Simulation summary

transition-state theory on r²SCAN+rVV10 gives the reaction Si-O + HF → Si-F + H-O of one molecule with one Si-O bond in Hf2Si2O5N2 in the amorphous state (at one 1.6 Å bond picked for a low transition state, with the attacked Si bonded to 3 O and 1 N, and the leaving O to 1 Si and 1 Hf at an angle of 137° to the bond) (remark: not checked against measurements; a learned potential made the glass; other bonds change too; may be several orders of magnitude too high; the search is unsure in glasses with a metal; the highest of 2 saddles; the attacked bond doesn't fully break; no tunnelling or back reaction) a log10 of the reaction rate per bond in s⁻¹ at 25 °C, in equilibrium with the gas at 1 bar of 10.9. transition-state theory on r²SCAN+rVV10 predicts that the reaction Si-Si + H2 → Si-H + H-Si of one molecule with one Si-Si bond in amorphous hydrogenated silicon with 10 at.% hydrogen content (simulated as H12Si108) (at one 2.43 Å bond picked for a low product, with the attacked Si bonded to 4 Si, and the leaving Si to 4 Si at angles of 62°, 91° and 119° to the bond) (remark: not checked against measurements; a learned potential made the glass; some cells of the glass have a lower form; the highest of 2 saddles; a higher saddle may lie on the way; no tunnelling or back reaction) has a log10 of the reaction rate per bond in s⁻¹ at 400 °C, in equilibrium with the gas at 1 bar of -3.4 and a log10 of the reaction rate per bond in s⁻¹ at 900 °C, in equilibrium with the gas at 1 bar of 1.1. transition-state theory on r²SCAN+rVV10 gives the reaction Al-O + H2 → Al-H + H-O of one molecule with one Al-O bond in Al2O3 in the amorphous state (representative scissile bond of 1.83 Å, attacked Al center 5-fold coordinated by O, departing O 3-fold by Al, angled 98° and 107° from that bond) (remark: not checked against measurements; a learned potential made the glass; the search is unsure in glasses with a metal; no tunnelling or back reaction) a log10 of the reaction rate per bond in s⁻¹ at 400 °C, in equilibrium with the gas at 1 bar of -14.0 and a log10 of the reaction rate per bond in s⁻¹ at 900 °C, in equilibrium with the gas at 1 bar of -5.3. transition-state theory on r²SCAN+rVV10 predicts that the reaction Si-O + NH3 → Si-NH2 + H-O of one molecule with one Si-O bond in borophosphosilicate glass with three B and two P to 14 Si (modelled as Si28B6P4O75) (at one 1.61 Å bond picked as typical, with the attacked Si bonded to 4 O, and the leaving O to 2 Si at an angle of 150° to the bond) (remark: not checked against measurements; the glass is a bond-switching model; other bonds change too; may be several orders of magnitude too high; no tunnelling or back reaction) has a log10 of the reaction rate per bond in s⁻¹ at 25 °C, in equilibrium with the gas at 1 bar of -26.3. transition-state theory on r²SCAN+rVV10 gives the reaction Zn-O + H2O → Zn-OH + H-O of one molecule with one Zn-O bond in Zn2SiO4 in the amorphous state (site: one bond selected for low TS energy, length: 1.93 Å, attacked Zn neighbours: 4 O, leaving O neighbours: 1 Si + 2 Zn, angles to the bond at O: 107°, 117°) (remark: not checked against measurements; a learned potential made the glass; other bonds change too; the search is unsure in glasses with a metal; rough, as the saddle's unstable mode wasn't resolved; the attacked bond doesn't fully break; no tunnelling or back reaction) a log10 of the reaction rate per bond in s⁻¹ at 400 °C, in equilibrium with the gas at 1 bar of 10.1 and a log10 of the reaction rate per bond in s⁻¹ at 900 °C, in equilibrium with the gas at 1 bar of 7.8. transition-state theory on r²SCAN+rVV10 predicts that the reaction Si-O + NH3 → Si-NH2 + H-O of one molecule with one Si-O bond in amorphous MgSiO3 (at one 1.56 Å bond picked for a low transition state and for a low product, with the attacked Si bonded to 4 O, and the leaving O to 1 Si and 1 Mg at an angle of 135° to the bond) (remark: not checked against measurements; a learned potential made the glass; other bonds change too; may be several orders of magnitude too high; the search is unsure in glasses with a metal; the attacked bond doesn't fully break; a higher saddle may lie on the way; no tunnelling or back reaction) has a log10 of the reaction rate per bond in s⁻¹ at 25 °C, in equilibrium with the gas at 1 bar of -11.6. transition-state theory on r²SCAN+rVV10 predicts that the reaction Si-O + NH3 → Si-NH2 + H-O of one molecule with one Si-O bond in Al2SiO5 in the amorphous state (one reaction site chosen for a low transition state: 1.61 Å bond, attacked Si 4-fold coordinated by O, leaving O linked to 1 Si and 1 Al at 122° from the bond) (remark: not checked against measurements; a learned potential made the glass; other bonds change too; the search is unsure in glasses with a metal; rough, as the saddle's unstable mode wasn't resolved; the attacked bond doesn't fully break; no tunnelling or back reaction) has a log10 of the reaction rate per bond in s⁻¹ at 400 °C, in equilibrium with the gas at 1 bar of -0.1 and a log10 of the reaction rate per bond in s⁻¹ at 900 °C, in equilibrium with the gas at 1 bar of 2.0. transition-state theory on r²SCAN+rVV10 predicts that the reaction Si-N + CH3OH → Si-OCH3 + H-N of one molecule with one Si-N bond in amorphous SiN:H containing 20 at.% hydrogen (modeled as Si44N62H26) (at one 1.79 Å bond picked for a low transition state, with the attacked Si bonded to 1 H and 3 N, and the leaving N to 1 H and 2 Si at angles of 119° and 126° to the bond) (remark: not checked against measurements; the glass is a bond-switching model; may be several orders of magnitude too high; includes a lasting rearrangement of the glass; no tunnelling or back reaction) has a log10 of the reaction rate per bond in s⁻¹ at 25 °C, in equilibrium with the gas at 1 bar of 1.8. transition-state theory on r²SCAN+rVV10 gives the reaction Si-O + H2O → Si-OH + H-O of one molecule with one Si-O bond in CaMgSi2O6 in the amorphous state (for cleavage of one 1.91 Å bond chosen for its low final-state energy, with attack on Si bound to 5 O and the leaving O bridging 2 Si and 1 Mg at 93° and 138° to the cleaved bond) (remark: not checked against measurements; a learned potential made the glass; other bonds change too; the search is unsure in glasses with a metal; the highest of 2 saddles; no tunnelling or back reaction) a log10 of the reaction rate per bond in s⁻¹ at 400 °C, in equilibrium with the gas at 1 bar of 1.8 and a log10 of the reaction rate per bond in s⁻¹ at 900 °C, in equilibrium with the gas at 1 bar of 3.0. transition-state theory on r²SCAN+rVV10 gives the reaction Zr-O + H2O → Zr-OH + H-O of one molecule with one Zr-O bond in ZrSiO4 in the amorphous state (local environment of one typical 1.99 Å bond: 8 O around the attacked Zr, 1 Si and 1 Zr on the leaving O, whose remaining bond makes 160° with that bond) (remark: not checked against measurements; a learned potential made the glass; other bonds change too; the search is unsure in glasses with a metal; rough, as the saddle's unstable mode wasn't resolved; the attacked bond doesn't fully break; a higher saddle may lie on the way; no tunnelling or back reaction) a log10 of the reaction rate per bond in s⁻¹ at 400 °C, in equilibrium with the gas at 1 bar of -7.9 and a log10 of the reaction rate per bond in s⁻¹ at 900 °C, in equilibrium with the gas at 1 bar of -2.6. transition-state theory on r²SCAN+rVV10 gives the reaction Ti-O + H2O → Ti-OH + H-O of one molecule with one Ti-O bond in TiO2 in the amorphous state (for one representative 1.77 Å Ti–O bond, attacked Ti coordinated by 6 O, leaving O by 2 Ti, Ti–O–Ti angle 155°) (remark: not checked against measurements; a learned potential made the glass; other bonds change too; the search is unsure in glasses with a metal; rough, as the saddle's unstable mode wasn't resolved; the attacked bond doesn't fully break; no tunnelling or back reaction) a log10 of the reaction rate per bond in s⁻¹ at 400 °C, in equilibrium with the gas at 1 bar of -3.5 and a log10 of the reaction rate per bond in s⁻¹ at 900 °C, in equilibrium with the gas at 1 bar of 0.0. transition-state theory on r²SCAN+rVV10 gives the reaction Si-N + H2O → Si-OH + H-N of one molecule with one Si-N bond in Si2N2O in the amorphous state (representative scissile bond of 1.75 Å, attacked Si center 4-fold coordinated by N, departing N 3-fold by Si, angled 90° and 151° from that bond) (remark: not checked against measurements; a learned potential made the glass; other bonds change too; no tunnelling or back reaction) a log10 of the reaction rate per bond in s⁻¹ at 400 °C, in equilibrium with the gas at 1 bar of -13.9 and a log10 of the reaction rate per bond in s⁻¹ at 900 °C, in equilibrium with the gas at 1 bar of -6.1. transition-state theory on r²SCAN+rVV10 predicts that the reaction B-N + NH3 → B-NH2 + H-N of one molecule with one B-N bond in sp²-bonded amorphous phase of BN (representative scissile bond of 1.5 Å, attacked B center 3-fold coordinated by N, departing N 3-fold by B, angled 114° and 115° from that bond) (remark: not checked against measurements; the glass is a bond-switching model; other bonds change too; may be several orders of magnitude too high; the highest of 2 saddles; no tunnelling or back reaction) has a log10 of the reaction rate per bond in s⁻¹ at 25 °C, in equilibrium with the gas at 1 bar of -29.3.